Crystal  System  Method  Remark  Result
the reaction AlI4* → AlI3* + I* on Al-terminated Al3Ta(110)  -  harmonic transition-state theory on rev-vdW-DF2  this method missed its lab check on barriers; a bond is so stretched that an adsorbate may be little more than its pieces  log10 of the forward rate constant in s⁻¹ (200 °C) 11.8; log10 of the forward rate constant in s⁻¹ (300 °C) 11.9; log10 of the forward rate constant in s⁻¹ (400 °C) 11.9
Ti(NH)Cl2(a) → TiNCl2(a) + H(a) on TiN(100)-N/Ti  -  harmonic transition-state theory on optB88-vdW//rev-vdW-DF2  the same calculation in rev-vdW-DF2 missed its lab check on barriers  log10 of the forward rate constant in s⁻¹ (200 °C) -0.2; log10 of the forward rate constant in s⁻¹ (300 °C) 1.9; log10 of the forward rate constant in s⁻¹ (400 °C) 3.5; log10 of the backward rate constant in s⁻¹ (300 °C, per site at unit coverages) 7.1
elementary step CHCHCHCC* + * → CCHCHCC* + H* on Ru(10-11)  -  harmonic transition-state theory on r²SCAN+rVV10//rev-vdW-DF2  the same calculation in rev-vdW-DF2 missed its lab check on barriers  log10 of the forward rate constant in s⁻¹ (200 °C) 10.6; log10 of the forward rate constant in s⁻¹ (300 °C) 11.1; log10 of the forward rate constant in s⁻¹ (400 °C) 11.5; log10 of the backward rate constant in s⁻¹ (300 °C, per site at unit coverages) 6.9
reaction MoCp(CO)2(NO)* + O* → Mo(CO)2(NO)* + cyclo[CH(O)CHCHCHCH]* on Mo(110)  -  harmonic transition-state theory on rev-vdW-DF2  this method missed its lab check on barriers; the path may rise further; only an estimate, as no saddle converged  log10 of the forward rate constant in s⁻¹ (200 °C, per site at unit coverages) -36.8; log10 of the forward rate constant in s⁻¹ (300 °C, per site at unit coverages) -27.8; log10 of the forward rate constant in s⁻¹ (400 °C, per site at unit coverages) -21.6; log10 of the backward rate constant in s⁻¹ (300 °C, per site at unit coverages) -12.3
the reaction CH3C(CH)CH2* → CH3C(CH)CH* + H* on Al/Sc-terminated Al3Sc(111)  -  harmonic transition-state theory on RPBE//rev-vdW-DF2  -  log10 of the forward rate constant in s⁻¹ (200 °C) 8.6; log10 of the forward rate constant in s⁻¹ (300 °C) 9.4; log10 of the forward rate constant in s⁻¹ (400 °C) 9.9; log10 of the backward rate constant in s⁻¹ (300 °C, per site at unit coverages) 5.2
the reaction HMe-amd* → Me-amd* + H* on Al-terminated θ-CuAl2(001)  HMe-amd: N,N'-dimethylacetamidine, Me-amd: N,N'-dimethylacetamidinate  harmonic transition-state theory on RPBE//rev-vdW-DF2  -  log10 of the forward rate constant in s⁻¹ (200 °C) 7.4; log10 of the forward rate constant in s⁻¹ (300 °C) 8.6; log10 of the forward rate constant in s⁻¹ (400 °C) 9.4; log10 of the backward rate constant in s⁻¹ (300 °C, per site at unit coverages) 1.6; log10 of the reaction probability per collision from the gas (300 °C) -5.1
step with initial state cyclo[CCCH2CHCCCHCH2]* and final state CCHCH2CCCH2CHC* on Ir (211)  -  harmonic transition-state theory on r²SCAN+rVV10//rev-vdW-DF2  the same calculation in rev-vdW-DF2 missed its lab check on barriers  log10 of the forward rate constant in s⁻¹ (200 °C) 4.2; log10 of the forward rate constant in s⁻¹ (300 °C) 5.8; log10 of the forward rate constant in s⁻¹ (400 °C) 7.0; log10 of the backward rate constant in s⁻¹ (300 °C) 2.3
surface scission of the Al–CH3CH(CH2)CH3 bond, Al(CH3CH(CH2)CH3)* → Al* + CH3CH(CH2)CH3*, on NiAl(110) with mixed Al/Ni termination  -  harmonic transition-state theory on optB88-vdW//rev-vdW-DF2  the same calculation in rev-vdW-DF2 missed its lab check on barriers; the saddle has no imaginary mode on a rigid slab  log10 of the forward rate constant in s⁻¹ (200 °C) -3.4; log10 of the forward rate constant in s⁻¹ (300 °C) -0.7; log10 of the forward rate constant in s⁻¹ (400 °C) 1.2; log10 of the backward rate constant in s⁻¹ (300 °C, per site at unit coverages) 10.2
SiCl2F(a) → SiClF(a) + Cl(a) on NiSi(111)-Ni/Si  -  harmonic transition-state theory on RPBE//rev-vdW-DF2  -  log10 of the forward rate constant in s⁻¹ (200 °C) 8.9; log10 of the forward rate constant in s⁻¹ (300 °C) 9.6; log10 of the forward rate constant in s⁻¹ (400 °C) 10.1; log10 of the backward rate constant in s⁻¹ (300 °C, per site at unit coverages) 5.4
the reaction AlH* → Al* + H* on Al-terminated Al3Ti(110)  -  harmonic transition-state theory on RPBE//rev-vdW-DF2  -  log10 of the forward rate constant in s⁻¹ (200 °C) 6.5; log10 of the forward rate constant in s⁻¹ (300 °C) 7.6; log10 of the forward rate constant in s⁻¹ (400 °C) 8.4; log10 of the backward rate constant in s⁻¹ (300 °C, per site at unit coverages) 8.9
reaction TiCpCl3* → Ti(cyclo[CCHCHCHCH])Cl3* + H* on Si-terminated TiSi(210) (axes b < c < a)  -  harmonic transition-state theory on RPBE//rev-vdW-DF2  the barrier may be too low, as DFT didn't follow the whole path  log10 of the forward rate constant in s⁻¹ (200 °C) 1.7; log10 of the forward rate constant in s⁻¹ (300 °C) 3.6; log10 of the forward rate constant in s⁻¹ (400 °C) 5.0; log10 of the reaction probability per collision from the gas (300 °C) -12.8
the reaction AlH(acac)* → Al(acac)* + H* on Cu(111)  acac: acetylacetonate  harmonic transition-state theory on optB88-vdW//rev-vdW-DF2  the same calculation in rev-vdW-DF2 missed its lab check on barriers  log10 of the forward rate constant in s⁻¹ (200 °C) 10.4; log10 of the forward rate constant in s⁻¹ (300 °C) 10.9; log10 of the forward rate constant in s⁻¹ (400 °C) 11.2; log10 of the backward rate constant in s⁻¹ (300 °C, per site at unit coverages) 10.8
reaction CH3C* → CH3* + C* on Si-terminated hexagonal MoSi2(10-11)  -  harmonic transition-state theory on RPBE//rev-vdW-DF2  -  log10 of the forward rate constant in s⁻¹ (200 °C) -7.6; log10 of the forward rate constant in s⁻¹ (300 °C) -4.0; log10 of the forward rate constant in s⁻¹ (400 °C) -1.5; log10 of the backward rate constant in s⁻¹ (300 °C, per site at unit coverages) -5.6
carbon-depositing step CCN* → CN* + C* on silicon-terminated Mo3Si(110)  -  harmonic transition-state theory on r²SCAN+rVV10//rev-vdW-DF2  the same calculation in rev-vdW-DF2 missed its lab check on barriers  log10 of the forward rate constant in s⁻¹ (200 °C) -5.2; log10 of the forward rate constant in s⁻¹ (300 °C) -1.8; log10 of the forward rate constant in s⁻¹ (400 °C) 0.5; log10 of the backward rate constant in s⁻¹ (300 °C, per site at unit coverages) 6.9
CH2CNH* → CH2CN* + H* step on the Si-terminated IrSi(011) slab (axes b < a < c)  -  harmonic transition-state theory on r²SCAN+rVV10//rev-vdW-DF2  the same calculation in rev-vdW-DF2 missed its lab check on barriers  log10 of the forward rate constant in s⁻¹ (200 °C) -2.8; log10 of the forward rate constant in s⁻¹ (300 °C) 0.0; log10 of the forward rate constant in s⁻¹ (400 °C) 1.9; log10 of the backward rate constant in s⁻¹ (300 °C, per site at unit coverages) 1.3; log10 of the reaction probability per collision from the gas (300 °C) 0.0
elementary step cyclo[CCHCHCHCH]_ads → CHCHCHCHC_ads at the Al/Ir-terminated IrAl(110) surface  -  harmonic transition-state theory on rev-vdW-DF2  this method missed its lab check on barriers  log10 of the forward rate constant in s⁻¹ (200 °C) 4.3; log10 of the forward rate constant in s⁻¹ (300 °C) 5.8; log10 of the forward rate constant in s⁻¹ (400 °C) 6.8; log10 of the backward rate constant in s⁻¹ (300 °C) 8.1